Simulation summary

Within HSE06, a neutral Al vacancy in InGa3Al2As6 [P1] (36-atom cell) is found to have a theoretical gap between filled and empty levels of 0.000 eV. Within r2SCAN, a neutral C-site vacancy (site 3 of 4) in TaZr7C4N4 [Pm] (32-atom supercell, elemental reference states) is found to have a formation energy of 0.81 eV. In2CuAu9 [P4/mmm] was studied in LDA, where its density of states within about 0.4 eV of the Fermi level equals 0.320 states/eV per atom. A neutral Sc-site vacancy (11-fold site) in Sn2Sc5Sb [I4/mcm] (32-atom supercell, elemental reference states) was studied in AM05 (remark: doubtful: it includes the strain energy of another functional's geometry), where its formation energy equals 1.72 eV. ilmenite-type zinc metatitanate was studied in DD-r2SCANH, where its theoretical widest gap near the Fermi level equals 5.358 eV and its theoretical gap between filled and empty levels equals 5.358 eV. As measured, ZnTiO3 (R-3) has a band gap of 3.06 eV. Within WC, Ti5SiCN3 [Imm2] is found to have a density of states within about 0.4 eV of the Fermi level of 0.422 states/eV per atom. Ga2NiCa(001) surface [Cmcm] (d_slab = 13.8 Å) was studied in optPBE-vdW, where its work function equals 4.19 eV. RhNaRb2Cl6(11-20) surface [P-3m1] (d_slab = 10.4 Å) was studied in HSEsol (remark: doubtful: it includes the strain energy of another functional's geometry), where its surface energy equals 0.16 J/m2. Within HSE06, Mg-site Nb in V2MgO4 [I41/amd] (1 out of 4) (remark: not the ground state; doubtful: it includes the strain energy of another functional's geometry) is found to have a substitution energy of 3.10 eV. Ti3Zr3GeSi2 [P-62m] was studied in PBEsol, where its lowest optical phonon at the zone centre (negative if imaginary) equals 146.0 cm⁻¹. Within r2SCAN, a neutral As-site vacancy (site 1 of 2) in In8N3As5 [I-4m2] (32-atom host supercell) is found to have a mean outward shift of the defect site's first shell of neighbours of -0.098 Å and a largest shift of a host atom of 0.495 Å. A (001) film of ZrIr4Sn6 (about 10 Å thick (on the ordered crystal's own axes)) was studied in r2SCAN, where its theoretical band gap equals 0.00 eV. A neutral P-site vacancy (site 5 of 8) in ordered In0.375Ga0.375Al0.25P [Pm] (32-atom host supercell) was studied in LDA (remark: doubtful: the moment doesn't fit the electron count, so bands are partly filled on this k-mesh), where its net spin moment of the cell equals 0.643 μB and its largest spin moment on one atom equals 0.164 μB. Within r2SCAN, Cu2AsSe2S [Cmc21] is found to have a density of states within about 0.4 eV of the Fermi level of 0.516 states/eV per atom. Ba-site La in ordered Ba0.5Sr0.5 [P63/mmc] (1 out of 18) was studied in PET-MAD-S 1.6 (machine-learned potential), where its substitution energy equals 0.64 eV. In-site Hg in indium vanadate-V (1 out of 4) was studied in HSE06 (remark: doubtful: a hybrid seldom loses a moment, so this one has probably kept a false state from its start), where its theoretical widest gap near the Fermi level equals 2.437 eV, its theoretical gap between filled and empty levels equals 0.000 eV, its net spin moment of the cell equals 0.000 μB and its largest spin moment on one atom equals 0.000 μB.